Simulation summary

| Crystal | Symmetry | Method | Result |
|---|---|---|---|
| VMnCo2 | P4/mmm | r2SCAN | Bader partial charge averaged over V sites 0.89 e; Bader partial charge averaged over Mn sites 0.11 e; Bader partial charge averaged over Co sites -0.50 e |
| Mg2Sb | C2/m | r2SCAN | interband ε2 averaged over 800–2500 nm 13 |
| C17H12O4 | P-1, No. 2 | HSE06 | computed smallest valence-to-conduction band separation at the same k-point 3.54 eV; computed band gap with SOC 3.47 eV |
| Sc2Mn3Si | P63/mmc, No. 194 | r2SCAN | Bader partial charge averaged over Sc sites 1.44 e; Bader partial charge averaged over Mn sites -0.50 e; Bader partial charge averaged over Si sites -1.37 e |